[LDA] Li4Zn4AsP3 in P-43m: birefringence (extraordinary less ordinary index) = 0.000
[GGA-PBE] zinc-blende ZnTe: birefringence (extraordinary less ordinary index) = 0.000
[GGA-PBE] rock-salt PbTe in Fm-3m: birefringence (extraordinary less ordinary index) = 0.000
[r²SCAN] ordered CuBr0.25Cl0.75 in P-43m: birefringence (extraordinary less ordinary index) = 0.000